{"formula": "β-Ga2O3 (C2/m) with substitutional Ti_Ga at a concentration of 1.6×10²¹ cm⁻³ (4.17% of Ga sites)", "case": "periodic neutral impurity centers of C1h symmetry, 6 O in the first coordination shell, pristine r2SCAN lattice vectors, non-SOC calculation", "xc": "TASK on r2SCAN geometries", "remark": "not checked against measurements", "mean energy of the lowest majority-spin Ti d level in the conduction band (above the valence band edge) [eV]": 5.10, "bottom of the lowest majority-spin Ti d level in the conduction band (above the valence band edge) [eV]": 4.95, "top of the lowest majority-spin Ti d level in the conduction band (above the valence band edge) [eV]": 5.27, "occupancy of the lowest majority-spin Ti d resonance in the conduction band [%]": 0.0, "share on Ti of the lowest majority-spin Ti d level in the conduction band [%]": 85}
{"formula": "ZnO (P63mc) with Ti on 2.78% of the Zn sites (1.2×10²¹ cm⁻³)", "case": "periodic array of neutral dopants, at the undoped r2SCAN lattice, no spin-orbit coupling", "xc": "TASK on r2SCAN geometries", "remark": "not checked against measurements; dopant states pin the Fermi level, so the carrier count is an estimate", "mean energy of the lowest majority-spin Ti d level in the conduction band (above the valence band edge) [eV]": 3.51, "bottom of the lowest majority-spin Ti d level in the conduction band (above the valence band edge) [eV]": 3.40, "top of the lowest majority-spin Ti d level in the conduction band (above the valence band edge) [eV]": 3.56, "occupancy of the lowest majority-spin Ti d resonance in the conduction band [%]": 16, "share on Ti of the lowest majority-spin Ti d level in the conduction band [%]": 79}
{"formula": "Ti-substituted beta-Ga2O3 (C2/m, Ga-site fraction 2.5%, dopant concentration 9.5×10²⁰ cm⁻³)", "case": "uncharged dopants in a regular array, each next to 6 oxygen atoms, r2SCAN lattice as before doping, SOC ignored", "xc": "LAK on r2SCAN geometries", "remark": "not checked against measurements; dopant states pin the Fermi level, so the carrier count is an estimate", "mean energy of the lowest majority-spin Ti d level in the conduction band (above the valence band edge) [eV]": 3.41, "bottom of the lowest majority-spin Ti d level in the conduction band (above the valence band edge) [eV]": 3.40, "top of the lowest majority-spin Ti d level in the conduction band (above the valence band edge) [eV]": 3.41, "occupancy of the lowest majority-spin Ti d resonance in the conduction band [%]": 93, "share on Ti of the lowest majority-spin Ti d level in the conduction band [%]": 89}
{"formula": "R3m InGaZnO4 with 25% of the Ga atoms replaced by Ti (3.1×10²¹ cm⁻³)", "case": "periodically doped crystal, Ga and Zn segregated by layer, neutral dopants, cell held at the pristine r2SCAN size and shape, no spin-orbit interaction", "xc": "TASK on r2SCAN geometries", "remark": "not checked against measurements; dopant states pin the Fermi level, so the carrier count is an estimate", "mean energy of the lowest majority-spin Ti d level in the conduction band (above the valence band edge) [eV]": 4.14, "bottom of the lowest majority-spin Ti d level in the conduction band (above the valence band edge) [eV]": 4.04, "top of the lowest majority-spin Ti d level in the conduction band (above the valence band edge) [eV]": 4.21, "occupancy of the lowest majority-spin Ti d resonance in the conduction band [%]": 29, "share on Ti of the lowest majority-spin Ti d level in the conduction band [%]": 84}